Calculated properties

Crystal; System; Method; Remark; RA_doped − RA_clean [fΩ m²]; AR [fΩ m²]; Mean electron reflectance [%]; Landauer conductance divided by cross-sectional area [×10¹⁵ S/m²]
Sn at the Σ5 (310)[001] symmetric tilt grain boundary in fcc Ir; dopant on Ir site, 4.28 dopant atoms/nm²; r2SCAN + Landauer transport; "this method missed its lab check on pure metals' clean boundaries; the solute changed the boundary's structure; may not be converged"; 0.048; 0.837; 63.1; 0.7537
Mo at the Σ5 (210)[001] symmetric tilt grain boundary in fcc Cu; substituting for Cu, 1.17 solute atoms per nm²; r2SCAN + Landauer transport; "this method missed its lab check on pure metals' clean boundaries; what a magnetic solute adds depends strongly on the functional; the functionals differ on the solute's moment; may not be converged"; 0.257; 0.398; 31.5; 0.7924